Simulation summary

At the r2SCAN, with independent particles level, Tc₃O₈ [Cmmm] (gap: HSE06, wavelength: 365, period: 100, width: 30, height: 150) shows a refractive index n of the film at 365 nm of 2.57 and a thin-film extinction coefficient (k) at λ = 365 nm of 1.80.

At the r2SCAN, with independent particles level, W₃Ta₂Si₁₀ [I4/mmm] (gap: HSE06, wavelength: 365, period: 100, width: 26, height: 150) shows a refractive index n of the film at 365 nm of 4.08 and a thin-film extinction coefficient (k) at λ = 365 nm of 2.43.

At the PBEsol, with independent particles level, Sc4MgTiOs4 [P4/m] (gap: HSE06, wavelength: 365, period: 100, width: 30, height: 150) shows a refractive index n of the film at 365 nm of 3.11 and a thin-film extinction coefficient (k) at λ = 365 nm of 3.18.

At the r2SCAN+rVV10 with the gap of HSE06, with independent particles level, IrTe₃ [P2₁/c] (gap: HSE06, wavelength: 365, period: 100, width: 30, height: 150) shows a refractive index n of the film at 365 nm of 3.66 and a thin-film extinction coefficient (k) at λ = 365 nm of 2.74.